DFT results

* In5Cl9 in R-3c, #167, at 6 gigapascals: revTPSS (remark: doubtful) harmonic average of the effective mass of holes over crystal directions 1.757 mₑ
* gray selenium (Se), [0001] axis strained uniaxially by +2%: PBE+D3(BJ) (remark: doubtful: the gap is so narrow that the bands may be inverted) harmonic average of the effective mass of holes over crystal directions 0.155 mₑ [measured: unstrained Se (trigonal, P3121): hole mass = 1.4 m_e (density-of-states)]
* high cristobalite (SiO2), at 1.5 gigapascals: revPBE (remark: doubtful) harmonic average of the effective mass of holes over crystal directions 1.300 mₑ
* WO3 in P4/nmm, +0.75% uniaxial strain along [001]: r2SCAN+rVV10 (remark: doubtful) harmonic average of the effective mass of holes over crystal directions 1.652 mₑ
* LiAsNF in R3m: PW91 harmonic average of the effective mass of holes over crystal directions 1.505 mₑ
* MgSn5O6 in P4mm, #99, +0.8% (001) biaxial strain: r2SCAN+D3(BJ) harmonic average of the effective mass of holes over crystal directions 1.278 mₑ, strain energy Es 1.163 meV/atom, mean biaxial stress (tension positive) 1.507 GPa
* Y6ScInN8 in C2/m, #12, [100] axis strained uniaxially by +1.5%: r²SCAN harmonic average of the effective mass of holes over crystal directions 0.557 mₑ, strain energy Es 2.933 meV/atom, σ (uniaxial, tension positive) 4.683 GPa
* PbZrO3 in P4mm, #99: LDA harmonic average of the effective mass of holes over crystal directions 0.526 mₑ
* cubic perovskite PbSnO3: GGA-PBEsol (remark: doubtful) harmonic average of the effective mass of holes over crystal directions 1.453 mₑ
* SnPbBr4 in P2/m, #10, +1.8% [010]/[001] shear strain: LDA harmonic average of the effective mass of holes over crystal directions 0.880 mₑ
* ScInO3 in Cm, #8: r²SCAN harmonic average of the effective mass of holes over crystal directions 2.977 mₑ
* zinc-blende BP in F-43m: GGA-PBEsol harmonic average of the effective mass of holes over crystal directions 0.277 mₑ